Computed values

| crystal | space group | system | functional | copper heat of solution [eV] | solution enthalpy ΔH_sol of Cu at the solid solubility limit [eV] | volume change per Cu solute atom [Å³] | ΔH_sol(saturation) − ΔH_sol(elemental reference) [eV] |
|---|---|---|---|---|---|---|---|
| InCo8Hf3 | P3m1 | dilute limit of Cu doping | r2SCAN meta-GGA | -0.34 | -0.25 | -5.2 | 0.09 |
| MgHf5N6 | C2/m | dilute Cu solute | r2SCAN meta-GGA | 1.53 | 1.53 | -0.2 | 0.00 |
| Ta3W5 | Im-3m | dilute Cu solute | r2SCAN meta-GGA | 1.24 | 1.24 | -2.1 | 0.00 |